DFT results

* amorphous SiO2 of ordinary density, built by bond switching, one CO2 molecule, at one cell's bottleneck, in a ring of 8 Si and 8 O atoms, centred 2.42 Å from the nearest atom of the undisturbed glass, closest contact O to O 2.63 Å: transition-state theory on r²SCAN+rVV10 (remark: not checked against measurements; the glass is a bond-switching model; may hold only below about 10^4 Pa; uncertain by an order of magnitude or more; a real film may be far more permeable) log10 permeability coefficient (mol m⁻¹ s⁻¹ Pa⁻¹) for that cell at 25 °C, dilute gas -17.4